{"formula": "amorphous indium gallium zinc oxide with an atomic ratio of In:Ga:Zn = 2:1:3", "case": "O atom (of a hydroxyl; neighbours Ga at 2.02 Å (which has 6 O), Zn at 2.08 Å (4 O); H at 0.987 Å; 0.99 Å from the defect) at interstitial H (charge +1; as a hydroxyl; nearest metals Zn at 2.3 Å, Ga at 2.5 Å, Ga at 2.6 Å, In at 2.6 Å and In at 2.9 Å)", "xc": "HSE06 on r2SCAN geometries", "remark": "such values missed their lab check; a learned potential made the glass", "nuclear quadrupole coupling constant C_Q of ¹⁷O [MHz]": -4.90, "asymmetry parameter of the nuclear quadrupole interaction": 0.50}
{"formula": "amorphous oxide of In and Ga in the atomic ratio 1:2", "case": "O atom (bonded to 2 In and 2 Ga; 2.40 Å from the defect) at an O vacancy with one H 2.7 Å away (charge -1; as H on metal; the missing O was bonded to 1 In and 2 Ga; the metals nearest to the vacant site are Ga at 0.8 Å, In at 2.3 Å, Ga at 2.8 Å, Ga at 3.2 Å and Ga at 3.5 Å)", "xc": "LAK on r2SCAN geometries", "remark": "such values missed their lab check; a learned potential made the glass; metals trap two of the electrons, and in HSE06 such forms are almost never as stable as charge +1", "nuclear quadrupole coupling constant C_Q of ¹⁷O [MHz]": 2.35}